Simulation summary

Mg2ZnSeS2 (Cmc21)
functional: r²SCAN
modulus of rigidity: 23 GPa
tensile modulus: 61 GPa

Cu₅Cr₂O₁₀ (P-1)
functional: r²SCAN
modulus of rigidity: 29 GPa
tensile modulus: 75 GPa

Ba₂NiH₅ (I4mm)
functional: r²SCAN
modulus of rigidity: 22 GPa
tensile modulus: 57 GPa

Hf3Ni4As4 (Immm)
functional: r²SCAN
modulus of rigidity: 64 GPa
tensile modulus: 169 GPa

Li2SnCl6 (P-31m)
functional: r²SCAN+rVV10
modulus of rigidity: 20 GPa
tensile modulus: 49 GPa

VNiAl (P4mm)
functional: r²SCAN
modulus of rigidity: 82 GPa
tensile modulus: 213 GPa

Sb₂TeSe₂ (R-3m)
functional: r²SCAN+rVV10
modulus of rigidity: 21 GPa
tensile modulus: 53 GPa

LiAlTiO4 (Imma)
functional: r²SCAN
modulus of rigidity: 93 GPa
tensile modulus: 231 GPa

MgSnO₃ (R3c)
functional: GGA-PBEsol
modulus of rigidity: 90 GPa
tensile modulus: 228 GPa

LaThCo₄ (R3m)
functional: r²SCAN
modulus of rigidity: 26 GPa
tensile modulus: 72 GPa

Y₂ZrN₃ (P-3m1)
functional: r²SCAN
modulus of rigidity: 147 GPa
tensile modulus: 354 GPa

CdGa₂SnAs₄ (I-42m)
functional: r²SCAN
modulus of rigidity: 34 GPa
tensile modulus: 87.3 GPa

TaNiPt₂ (Pmmn)
functional: r²SCAN
modulus of rigidity: 100 GPa
tensile modulus: 266 GPa

BeSiP2 (I-42d)
functional: r²SCAN+rVV10
modulus of rigidity: 76 GPa
tensile modulus: 183 GPa

Cu₂CdSiSeS₃ (Cm)
functional: r²SCAN
modulus of rigidity: 30 GPa
tensile modulus: 79 GPa

PH4Br (P4/nmm)
functional: r²SCAN+rVV10
modulus of rigidity: 12 GPa
tensile modulus: 30 GPa

Ge3As2P (C2/m)
functional: r²SCAN+rVV10
modulus of rigidity: 26 GPa
tensile modulus: 62 GPa

RbZnSn₃ (Cmcm)
functional: r²SCAN
modulus of rigidity: 18 GPa
tensile modulus: 46 GPa

NaPF₆ (Fm-3m)
functional: r²SCAN+rVV10
modulus of rigidity: 12 GPa
tensile modulus: 32 GPa

Sc₃SiN₂ (P6₃/mmc)
functional: r²SCAN
modulus of rigidity: 114 GPa
tensile modulus: 275 GPa

Ti₆CN (P-31c)
functional: r²SCAN
modulus of rigidity: 50 GPa
tensile modulus: 136 GPa

CaAlSi₂ (P-3m1)
functional: r²SCAN
modulus of rigidity: 40 GPa
tensile modulus: 99 GPa

Mn₅Ti(PO₄)₆ (P2₁)
functional: r²SCAN+U
modulus of rigidity: 43 GPa
tensile modulus: 100 GPa

CrAlB (Cmcm)
functional: r²SCAN
modulus of rigidity: 160 GPa
tensile modulus: 380 GPa

LiCr₂Mo₃O₁₂ (P2₁/c)
functional: r²SCAN+U
modulus of rigidity: 33 GPa
tensile modulus: 76 GPa

Sc₂Au₂Sn (P4/mbm)
functional: r²SCAN
modulus of rigidity: 45 GPa
tensile modulus: 119 GPa

B82-Zr2Al (P63/mmc)
functional: r²SCAN
modulus of rigidity: 59 GPa
tensile modulus: 149 GPa

BaAg₂Cl₆ (Immm)
functional: r²SCAN+rVV10
modulus of rigidity: 11 GPa
tensile modulus: 31 GPa

CuMg₂GaS₄ (I-42m)
functional: r²SCAN
modulus of rigidity: 27 GPa
tensile modulus: 71 GPa

Al₂CS (I-42d)
functional: r²SCAN+rVV10
modulus of rigidity: 74 GPa
tensile modulus: 186 GPa

KHS₃ (P2₁)
functional: r²SCAN+rVV10
modulus of rigidity: 8 GPa
tensile modulus: 21 GPa

spiroffite-type Co₂Te₃O₈
functional: r²SCAN+U
modulus of rigidity: 29 GPa
tensile modulus: 74 GPa